First-principles data

When Y5Hg2Te2 in Cmce, #64 is calculated with r2SCAN+rVV10, the resistivity times mean free path is 77.2 10⁻¹⁶ Ω m², the resistivity times mean free path, along the best axis is 71.8 10⁻¹⁶ Ω m², the resistivity times mean free path, along the worst axis is 83.0 10⁻¹⁶ Ω m² and the spin polarisation of the current, negative for the minority spin is 69 %.
When TaAu3 in P4/mmm, #123 is calculated with r²SCAN, the resistivity times mean free path is 9.1 10⁻¹⁶ Ω m², the resistivity times mean free path, along the best axis is 7.7 10⁻¹⁶ Ω m², the resistivity times mean free path, along the worst axis is 14.0 10⁻¹⁶ Ω m² and the spin polarisation of the current, negative for the minority spin is 0.00 %.
When rock-salt TiN in Fm-3m is calculated with r²SCAN, the resistivity times mean free path is 6.0 10⁻¹⁶ Ω m², the resistivity times mean free path, along the best axis is 6.0 10⁻¹⁶ Ω m², the resistivity times mean free path, along the worst axis is 6.0 10⁻¹⁶ Ω m² and the spin polarisation of the current, negative for the minority spin is 0.00 %.
When Ti3GeN2 in P63/mmc is calculated with r²SCAN, the resistivity times mean free path is 14.9 10⁻¹⁶ Ω m², the resistivity times mean free path, along the best axis is 13.9 10⁻¹⁶ Ω m², the resistivity times mean free path, along the worst axis is 17.3 10⁻¹⁶ Ω m² and the spin polarisation of the current, negative for the minority spin is 0.00 %.
We ran r²SCAN on W5Al in Cmmm, #65 and found that its resistivity times mean free path is 16.1 10⁻¹⁶ Ω m², its resistivity times mean free path, along the best axis is 12.9 10⁻¹⁶ Ω m², its resistivity times mean free path, along the worst axis is 22.7 10⁻¹⁶ Ω m² and its spin polarisation of the current, negative for the minority spin is 0.00 %.
When TaRu5 in P-62m, #189 is calculated with r²SCAN, the resistivity times mean free path is 7.7 10⁻¹⁶ Ω m², the resistivity times mean free path, along the best axis is 7.1 10⁻¹⁶ Ω m², the resistivity times mean free path, along the worst axis is 8.0 10⁻¹⁶ Ω m² and the spin polarisation of the current, negative for the minority spin is 0.00 %.
When Nd6Zn5 in Immm is calculated with r²SCAN, the resistivity times mean free path is 18.8 10⁻¹⁶ Ω m², the resistivity times mean free path, along the best axis is 17.9 10⁻¹⁶ Ω m², the resistivity times mean free path, along the worst axis is 20.9 10⁻¹⁶ Ω m² and the spin polarisation of the current, negative for the minority spin is 0.00 %.
When NbTe5 in Cmcm, #63 is calculated with r²SCAN, the resistivity times mean free path is 28.2 10⁻¹⁶ Ω m², the resistivity times mean free path, along the best axis is 18.6 10⁻¹⁶ Ω m², the resistivity times mean free path, along the worst axis is 181.0 10⁻¹⁶ Ω m² and the spin polarisation of the current, negative for the minority spin is 0.00 %.
When Sc3Ti5N8 in R-3m, #166 is calculated with r²SCAN, the resistivity times mean free path is 10.5 10⁻¹⁶ Ω m², the resistivity times mean free path, along the best axis is 10.4 10⁻¹⁶ Ω m², the resistivity times mean free path, along the worst axis is 10.8 10⁻¹⁶ Ω m² and the spin polarisation of the current, negative for the minority spin is 0.00 %.
When Sc5SbSe4 in Immm is calculated with r2SCAN+rVV10, the resistivity times mean free path is 13.7 10⁻¹⁶ Ω m², the resistivity times mean free path, along the best axis is 11.1 10⁻¹⁶ Ω m², the resistivity times mean free path, along the worst axis is 17.5 10⁻¹⁶ Ω m² and the spin polarisation of the current, negative for the minority spin is 0.00 %.
When ζ-Ti4N3 is calculated with r²SCAN, the resistivity times mean free path is 13.7 10⁻¹⁶ Ω m², the resistivity times mean free path, along the best axis is 11.3 10⁻¹⁶ Ω m², the resistivity times mean free path, along the worst axis is 15.2 10⁻¹⁶ Ω m² and the spin polarisation of the current, negative for the minority spin is 0.00 %.
When TaZnAl in Amm2 is calculated with r²SCAN, the resistivity times mean free path is 32.2 10⁻¹⁶ Ω m², the resistivity times mean free path, along the best axis is 26.5 10⁻¹⁶ Ω m², the resistivity times mean free path, along the worst axis is 37.1 10⁻¹⁶ Ω m² and the spin polarisation of the current, negative for the minority spin is 0.00 %.
When Bi3O3S in R-3, #148 is calculated with r²SCAN, the resistivity times mean free path is 51.5 10⁻¹⁶ Ω m², the resistivity times mean free path, along the best axis is 45.6 10⁻¹⁶ Ω m², the resistivity times mean free path, along the worst axis is 69.5 10⁻¹⁶ Ω m² and the spin polarisation of the current, negative for the minority spin is 0.00 %.
We ran r²SCAN on CaMg4Au2 in P42/mnm and found that its resistivity times mean free path is 15.9 10⁻¹⁶ Ω m², its resistivity times mean free path, along the best axis is 12.0 10⁻¹⁶ Ω m², its resistivity times mean free path, along the worst axis is 19.1 10⁻¹⁶ Ω m² and its spin polarisation of the current, negative for the minority spin is 0.00 %.
We ran r²SCAN on YMg2In3 in Immm, #71 and found that its resistivity times mean free path is 24.8 10⁻¹⁶ Ω m², its resistivity times mean free path, along the best axis is 22.6 10⁻¹⁶ Ω m², its resistivity times mean free path, along the worst axis is 28.8 10⁻¹⁶ Ω m² and its spin polarisation of the current, negative for the minority spin is 8 %.
We ran r2SCAN+rVV10 on WNi8 in I4/mmm, #139 and found that its resistivity times mean free path is 9.5 10⁻¹⁶ Ω m², its resistivity times mean free path, along the best axis is 8.2 10⁻¹⁶ Ω m², its resistivity times mean free path, along the worst axis is 10.3 10⁻¹⁶ Ω m² and its spin polarisation of the current, negative for the minority spin is 2 %.
We ran r²SCAN on TiNb5C5 in Cm, #8 and found that its resistivity times mean free path is 18.9 10⁻¹⁶ Ω m², its resistivity times mean free path, along the best axis is 17.3 10⁻¹⁶ Ω m², its resistivity times mean free path, along the worst axis is 20.7 10⁻¹⁶ Ω m² and its spin polarisation of the current, negative for the minority spin is 0.00 %.
We ran r²SCAN on Sr3Ge2N2 in P21/m, #11 and found that its resistivity times mean free path is 50.9 10⁻¹⁶ Ω m², its resistivity times mean free path, along the best axis is 17.7 10⁻¹⁶ Ω m² and its spin polarisation of the current, negative for the minority spin is 0.00 %.
When Sc3Ni2Zn9 in Immm, #71 is calculated with r²SCAN, the resistivity times mean free path is 12.8 10⁻¹⁶ Ω m², the resistivity times mean free path, along the best axis is 10.7 10⁻¹⁶ Ω m², the resistivity times mean free path, along the worst axis is 15.8 10⁻¹⁶ Ω m² and the spin polarisation of the current, negative for the minority spin is 0.00 %.
We ran r²SCAN on MnIr8 in I4/mmm, #139 and found that its resistivity times mean free path is 8.2 10⁻¹⁶ Ω m², its resistivity times mean free path, along the best axis is 7.5 10⁻¹⁶ Ω m², its resistivity times mean free path, along the worst axis is 8.6 10⁻¹⁶ Ω m² and its spin polarisation of the current, negative for the minority spin is -2 %.
We ran r2SCAN+rVV10 on Cu2SnTe2Se in Imm2 and found that its resistivity times mean free path is 101.1 10⁻¹⁶ Ω m², its resistivity times mean free path, along the best axis is 70.6 10⁻¹⁶ Ω m², its resistivity times mean free path, along the worst axis is 167.2 10⁻¹⁶ Ω m² and its spin polarisation of the current, negative for the minority spin is 0.00 %.
When Ta3C2 in R-3m is calculated with r²SCAN, the resistivity times mean free path is 13.3 10⁻¹⁶ Ω m², the resistivity times mean free path, along the best axis is 9.0 10⁻¹⁶ Ω m², the resistivity times mean free path, along the worst axis is 17.5 10⁻¹⁶ Ω m² and the spin polarisation of the current, negative for the minority spin is 0.00 %.
We ran r²SCAN on Nb6Mo5Pt in Immm, #71 and found that its resistivity times mean free path is 13.8 10⁻¹⁶ Ω m², its resistivity times mean free path, along the best axis is 11.9 10⁻¹⁶ Ω m², its resistivity times mean free path, along the worst axis is 15.4 10⁻¹⁶ Ω m² and its spin polarisation of the current, negative for the minority spin is 0.00 %.
We ran r2SCAN+rVV10 on TaNiAs in Pnma, #62 and found that its resistivity times mean free path is 49.9 10⁻¹⁶ Ω m², its resistivity times mean free path, along the best axis is 45.9 10⁻¹⁶ Ω m², its resistivity times mean free path, along the worst axis is 52.5 10⁻¹⁶ Ω m² and its spin polarisation of the current, negative for the minority spin is 0.00 %.